DFT results

* CH₃-functionalized a-SiO₂ with 4.1 Si-CH₃ sites per nm², N atom (in a molecule with no bond to the surface; bonded to N and C) of intact adsorbed benzotriazole, at a coverage of 0.69/nm²: r2SCAN+rVV10 (remark: one small patch, and a learned potential made the glass) length of the N–N bond 1.29 Å, d(N–C) 1.38 Å, Δz above the uppermost heavy atom of the adsorbate-free surface -0.5 Å
* wurtzite Al0.67Sc0.33N with Y on 8.33% of the cation sites, stress-free, one quasi-random Al28Sc16Y4N48 cell, uniform polarization reversal through the layered hexagonal structure: LDA ½ΔP on switching, c-axis component 98.4 μC/cm2